Simulation summary

* Ba₂NF(10-14) (R-3m)/strontium hafnate (101) (Pnma) interface: r²SCAN+rVV10 with HSE06 band edges VBO (Ba₂NF − SrHfO₃) 2.28 eV, CBO (Ba₂NF − SrHfO₃) -1.62 eV
* silicon(111) covered by Zr₅Si₃, with interfacial B: r²SCAN with HSE06 band edges (remark: this method failed its lab check) φBn 0.41 eV, φBp 0.71 eV
* largely disordered Al₃Sr/amorphous zirconia interface, with 2 interfacial O atoms per nm²: r²SCAN with HSE06 band edges (remark: a learned potential made the glass; doubtful) φBp 4.395 eV
* β-Ga₂O₃/β-Al₀.₂₅In₀.₂₅Ga₁.₅O₃ on β-Al₀.₂₅In₀.₂₅Ga₁.₅O₃(001): a dielectric-dependent hybrid + spin-orbit coupling CBO (β-Al₀.₂₅In₀.₂₅Ga₁.₅O₃ − β-Ga₂O₃) 0.038 eV, calculated Eg(β-Ga₂O₃) 4.896 eV, calculated Eg(β-Al₀.₂₅In₀.₂₅Ga₁.₅O₃) 4.929 eV
* cadmium selenide (000-1) covered by osmium: r²SCAN with HSE06 band edges (remark: this method failed a lab check: a barrier's change between two contacts on one III–V crystal; this method failed a lab check: a barrier's change between two nitrides or other such compounds on Si or Ge) φBn -0.21 eV, φBp 1.62 eV
* Y substituting for Co at the sevenfold-coordinated CoSi₂(001)/Si(001) interface, 1.69 × 10¹⁴ atoms per square centimeter: DFT (r2SCAN) (remark: another sort of site lies lower; a lone dopant may differ; an idealized interface; this method failed its lab check) ΔφBn, doped minus clean interface -0.35 eV
* FeCo(110) (Pm-3m)/ruthenium dioxide (100) (P4₂/mnm): r²SCAN+rVV10 interfacial work of separation 3.28 J/m^2, shortest nearest-neighbor distance across the interface 1.90 Å
* amorphous B0.5Si0.5O1.07N0.46 on Ge: DFT (r2SCAN) (remark: a learned potential made the glass; this method failed its lab check) ρ (insulator) 2.163 g/cm3, electronic contribution to the insulator's dielectric constant 2.497
* zinc selenide (110) covered by strontium: r²SCAN with HSE06 band edges (remark: this method failed a lab check: a barrier's change between two contacts on one III–V crystal; this method failed a lab check: a barrier's change between two nitrides or other such compounds on Si or Ge) φBn 0.67 eV, φBp 1.62 eV
* AlInN₂(010) (Pmc2₁) [wurtzite (10-10)]/AgScO₂(0001) (R-3m) interface: r²SCAN+rVV10 with HSE06 band edges VBO (AlInN₂ − AgScO₂) -0.56 eV, CBO (AlInN₂ − AgScO₂) -1.57 eV
* vanadium aluminum carbide (0001) (P6₃/mmc)/KPrTe₂(10-14) (R-3m): r²SCAN+rVV10 (remark: this method failed a lab check: work of separation) interfacial work of separation 1.79 J/m^2
* palladium disulfide/WSSe heterobilayer: r²SCAN+rVV10 interlayer adhesion energy 16.72 meV Å⁻², van der Waals gap 3.334 Å, interface dipole barrier 0.025 eV
* yttrium orthosilicate (11-1) (C2/c)/palladium(111) (Fm-3m): r²SCAN+rVV10 (remark: an idealized interface; this method failed its lab check) inverse interface capacitance 1/Ci (ions frozen) 0.8 m²/F, clamped-ion EOT penalty 0.3 Å
* zinc oxide (0001) covered by Au₂Bi: r²SCAN with HSE06 band edges (remark: this method failed its lab check) φBn 0.19 eV, φBp 2.31 eV
* scandium trialuminide (100) (Pm-3m) deposited on calcium telluride (100) (Fm-3m): r²SCAN+rVV10 with HSE06 band edges (remark: this method failed a lab check: a barrier's change between two metals on one substrate) φBn 0.42 eV, φBp 1.61 eV
* Pmmn Cu3Sn(100) on I-42d CuGaTe2(110): r²SCAN+rVV10 (remark: this method failed a lab check: work of separation) interfacial work of separation 0.81 J/m^2